First-principles data

Compound  Symmetry  Theory  Result  experiment
TlSrLaBr6  P-31c  HSE06 hybrid DFT  calculated E_g (direct) 4.76 eV; calculated electronic band gap E_g with SOC included 4.36 eV; calculated minimum direct band gap with spin-orbit coupling 4.40 eV  -
SrPbSn₂Br₈  P2/m  HSE06 hybrid DFT  calculated E_g (direct) 3.17 eV; calculated electronic band gap E_g with SOC included 2.62 eV; calculated minimum direct band gap with spin-orbit coupling 2.82 eV  -
KLa₅S₈  I-4  HSE06 hybrid DFT  calculated E_g (direct) 2.90 eV; calculated electronic band gap E_g with SOC included 2.85 eV  -
Ba(PF₆)₂  P-4m2  HSE06 hybrid DFT  calculated E_g (direct) 10.10 eV; calculated electronic band gap E_g with SOC included 10.10 eV  -
CsH2ICl8  P-1  HSE06 hybrid DFT  calculated E_g (direct) 3.04 eV; calculated electronic band gap E_g with SOC included 2.77 eV; calculated minimum direct band gap with spin-orbit coupling 2.77 eV  -
LaF3  P63/mmc  GW (G0W0 from r2SCAN)  calculated E_g (direct) 11.61 eV; spectral weight of the quasiparticle peak at the VBM 0.79; Z factor at the conduction band edge 0.85; calculated electronic band gap E_g with SOC included 11.22 eV; calculated minimum direct band gap with spin-orbit coupling 11.50 eV  LaF3 (P-3c1): band gap = 10.0 eV (approximate value), band gap = 9.7 eV
C₈H₈N₈S₂Zn  P-1  HSE06 hybrid DFT  calculated E_g (direct) 4.78 eV; calculated electronic band gap E_g with SOC included 4.78 eV  -
Y₂MnO₂Se₂  Cmc2₁  HSE06 hybrid DFT  calculated E_g (direct) 2.72 eV  -
C6H10Cl2N4  P21/c  HSE06 hybrid DFT  calculated E_g (direct) 1.77 eV; calculated electronic band gap E_g with SOC included 1.77 eV  -
CsH₄I₃  C2/m  HSE06 hybrid DFT  calculated E_g (direct) 2.59 eV; calculated electronic band gap E_g with SOC included 2.28 eV; calculated minimum direct band gap with spin-orbit coupling 2.34 eV  -
KHg(OCN)3  Pnma  HSE06 hybrid DFT  calculated E_g (direct) 4.88 eV; calculated electronic band gap E_g with SOC included 4.75 eV; calculated minimum direct band gap with spin-orbit coupling 4.86 eV  -
Cs₃Mn₂Br₂Cl₅  I4/mmm  HSE06 hybrid DFT  calculated E_g (direct) 5.34 eV  -
MnInBr₂Cl  P2₁/m  HSE06 hybrid DFT  calculated E_g (direct) 3.84 eV  -
FeAl(BO₃)₂  R-3  GW (G0W0 from r2SCAN)  calculated E_g (direct) 4.07 eV; calculated electronic band gap E_g with SOC included 4.06 eV; spectral weight of the quasiparticle peak at the VBM 0.73; Z factor at the conduction band edge 0.64  -
β-K₂CO₃  -  HSE06 hybrid DFT  calculated E_g (direct) 5.79 eV; calculated electronic band gap E_g with SOC included 5.79 eV  -
Ba₂PuTiO₆  Fm-3m  r2SCAN meta-GGA  calculated E_g (direct) 1.23 eV; calculated electronic band gap E_g with SOC included 1.03 eV  -